DFT results

| formula | space group | case | theory | remark | result |
|---|---|---|---|---|---|
| (110) facet of NiAl, Al/Ni-terminated, with adsorbed NH2 | - | slab cell with a surface area of 0.94 nm² | rev-vdW-DF2 | - | work function (1.1 per nm²) 4.39 eV; mean Bader charge per adsorbate (1.1 per nm²) -0.85 e; work function (4.3 per nm²) 3.46 eV; mean Bader charge per adsorbate (4.3 per nm²) -0.69 e; work function (6.4 per nm²) 2.95 eV; mean Bader charge per adsorbate (6.4 per nm²) -0.70 e |
| methylated amorphous SiO2 (a model of SiOCH), with 2.8 Si-CH3 and 1.4 OH per nm² | - | reaction RuCpEt(CO)2 → Ru(C5H5)Et(CO)* + CO (RuCpEt(CO)2 = dicarbonyl(cyclopentadienyl)(ethyl)ruthenium) at a full inhibitor layer of (dimethylamino)trimethylsilane (bound by SiMe3(NMe2) + H* → SiC3H9* + C2H7N; 0.7 per nm²), 1.45 nm² cell | rev-vdW-DF2//r2SCAN+rVV10 | not checked against measurements; one patch of a glass that a learned potential made; the slab may have a lower form | reaction energy (from the separated reactants to the adsorbed products) 1.60 eV |
| Ni single atom + V_S(top) in free-standing GaS monolayer | - | - | RPBE on r2SCAN+rVV10 geometries | the same calculation in r2SCAN+rVV10 missed its lab check | binding energy (at its deepest site, against the free atom, positive if bound) 4.63 eV; energy relative to the free atom (at the transition state for passing through) -1.86 eV |
| polar Pca2₁ phase of ZrO2 with 3.12 cat.% Ca and compensating vacancies on 1.56% of O sites | - | (001) film, biaxial strain ε = -1%, one quasi-random cation arrangement in a Zr31CaO63 cell | HSE06 on r2SCAN+rVV10 geometries | not checked against measurements | calculated band gap (counting any defect levels) 5.04 eV |
| non-polar orthorhombic (Pbcn) HfO2 with Sc on 3.12% of the cation sites and Nb on 3.12% of the cation sites | - | stress-free, one quasi-random Hf30ScNbO64 cell | HSE06 on r2SCAN+rVV10 geometries | not checked against measurements | calculated band gap (counting any defect levels) 5.20 eV |
| InGaZnO4 (amorphous, quench rate = 3 K/ps) | - | H atom (of a hydroxyl; nearest O at 0.971 and 2.08 Å; its O has Ga at 1.92 Å (which has 5 O), In at 2.18 Å (5 O)) at interstitial H (charge -1; as a hydroxyl; nearest metals Ga at 2.4 Å, In at 2.7 Å, Ga at 2.7 Å, In at 2.9 Å and Ga at 3.2 Å) | LAK on r2SCAN geometries | such values missed their lab check, which had only other elements; a learned potential made the glass; it may ionize in a larger cell; metals trap two of the electrons, and in HSE06 such forms are almost never as stable as charge +1 | quadrupole coupling C_Q of ²H 0.276 MHz; field-gradient asymmetry η 0.09 |
| bare (100)-oriented silicon surface with asymmetric dimers in a primitive (2×2) pattern | - | surface Si atom (bonded to 3 Si, and to C of the adsorbate; 0.4 Å below the adsorbate-free surface's top heavy atom; one of 4 alike) beside intact adsorbed hexafluorobutadiene, at a coverage of 0.85/nm² | PBEsol ΔSCF on r2SCAN+rVV10 geometries | its lab check passed, but had no case like this | core-level Si 2p3/2 binding energy (from the vacuum level of the adsorbate-free surface, calibrated to one measured line) 104.34 eV; core-level Si 2p3/2 binding-energy shift (relative to the substrate's own line) 0.00 eV |
| single lanthanum atom adsorbed on the silicon-terminated (001) face of LaSi2 in the ThSi2 structure | - | lowest-energy termination, no surface reconstruction | DFT (PBEsol) | the same calculation in r2SCAN missed its lab check on pure metals' adatoms; no saddle was resolved above the path's highest minimum; the saddle point is unconfirmed; this ideal face wouldn't be stable in equilibrium | migration barrier (along the slower of two perpendicular surface axes) 0.78 eV; activation energy of diffusion, formation plus migration (along the slower of two perpendicular surface axes, stoichiometric crystal at 300 °C) 2.72 eV; migration barrier (along the faster of two perpendicular surface axes) 0.79 eV; activation energy of diffusion, formation plus migration (along the faster of two perpendicular surface axes, stoichiometric crystal at 300 °C) 2.72 eV |
| Mo5Si3 | I4/mcm, No. 140 | off-center substitutional N at the Si site, Wyckoff position 8h, occupied by Si | RPBE | not checked against measurements | formation energy relative to that of N's most stable site (extreme Mo-rich limit, where a native defect costs no energy) 0.00 eV; formation energy relative to that of N's most stable site (extreme Si-rich limit, where a native defect costs no energy) 1.61 eV; formation energy relative to that of N's most stable site (chemical potentials midway between their two extremes) 0.45 eV |
| Si(110)/SiO2 interface | - | Si dangling bond (backed by three Si, a centre of the Pb family) near the interface, z = 0.8 Å into Si, with z = 0 at interface 2 | r2SCAN meta-GGA | one site in one model; shallow levels aren't counted | stable charge across the gap of Si 0.00 e |
| zinc-blende BP | F-43m | C on P's site, charge -1, no free-carrier scattering, 1e20 defects/cm³ | HSE06 (partly with r2SCAN force constants) + T-matrix and Boltzmann transport | the same calculation in r2SCAN missed its lab check on dopants that give free carriers; from a small supercell, whose images affect the defect strongly | reduction of the lattice thermal conductivity at 300 K 25 %; added thermal resistivity at 300 K 0.63 m K/kW |
| gaseous Al(OEt)2 | - | name: diethoxoaluminium | CCSD(T)//ωB97X-D3(BJ) | not checked against measurements | vertical ionization energy 7.91 eV; adiabatic ionization energy (the cation is rearranged) 6.66 eV; vertical electron affinity 1.11 eV; adiabatic electron affinity 1.58 eV; anion vertical detachment energy 1.96 eV |
| gas-phase dissociation ZrF4(SMe2) → ZrF3(SMe2) + F | - | - | r2SCAN-D4//ωB97X-D3(BJ) | not checked against measurements | bond dissociation energy at 0 K 6.70 eV |
| gas-phase ion-pair formation e⁻ + OsMe3 → OsMe2⁺ + CH3⁻ + e⁻ | - | - | CCSD(T)//ωB97X-D3(BJ) | not checked against measurements | thermochemical threshold energy at 0 K 10.06 eV |
| amorphous silicon nitride with 20 at.% incorporated H (SiN:H, simulated as Si44N62H26) | - | reaction Si-H + NH3 → Si-NH2 + H2 of one molecule with one Si-H bond, for a single 1.48 Å bond chosen for its low-energy transition state, bond lengths at the attacked atom Si–H 1.48 Å and Si–N 1.72, 1.73 and 1.75 Å, departing H bound to 1 Si | r2SCAN on r2SCAN+rVV10 geometries | the same calculation in r2SCAN+rVV10 missed its lab check on reaction energies; the glass is a bond-switching model | reaction energy (from the free gas and the empty glass, with the by-product removed to the gas, negative if favourable) -0.60 eV |
| Nb2SnC MAX phase | - | - | r2SCAN + spin-orbit coupling | not checked against measurements | ballistic conductance per area (across the (0001) plane) 0.447 ×10¹⁵ S/m²; ballistic conductance per area (across the (10-10) plane) 0.717 ×10¹⁵ S/m²; ballistic conductance per area (across the (11-20) plane) 0.705 ×10¹⁵ S/m²; ballistic conductance per area (across the (10-11) plane) 0.710 ×10¹⁵ S/m²; ballistic conductance per area (mean over all planes) 0.643 ×10¹⁵ S/m² |